According to GGA-PBEsol, a (100)-oriented surface of ordered W0.5Mo0.5Si2 (C2/m) (d_slab = 11.7 Å) has a work function φ of 4.49 eV.